First-principles data

At the r²SCAN on HSE06 geometries level, silicon-site niobium in 4H-SiC (4H polytype, charge -1, spin 1, on the quasi-cubic site of Si, about C3v symmetry, nucleus: C with 3 Si at 1.85 Å and 1 Nb at 2.23 Å, 2.23 Å from the atom with the most spin) shows a net spin on the atom (in its Voronoi cell) of 0.045 electrons.
At the DD-PBE0 on HSE06 geometries level, the fluorine–lanthanum complex (F_O–La_Hf) in monoclinic HfO2 (P21/c, no. 14) (charge -1, spin 1/2, on the O site with 3 Hf at a mean 2.08 Å, about C1 symmetry, nucleus: Hf with 7 O at 2.07 to 2.25 Å, 3.17 Å from the atom with the most spin) (remark: this charge is never the stable one) shows a net spin on the atom (in its Voronoi cell) of 0.175 electrons.